Compound; System; Functional; Remark; Ru Bader charge (ground state) [e]; Ru Bader charge (core-hole state, incl. hole charge) [e]
(2×2)-O_hcp/Ru(0001) at θ_O = 0.25; "surface Ru atom (bonded to O and 9 Ru, and to C and W of the adsorbate; 1.1 Å below the adsorbate-free surface's top heavy atom; one of 2 alike) beside reacted W(CO)6 (split into C5O5W (on Ru) and CO (on Ru)), areal coverage of 0.99 per square nanometer"; r2SCAN on r2SCAN+rVV10 geometries; other products may be lower; 0.18; -0.12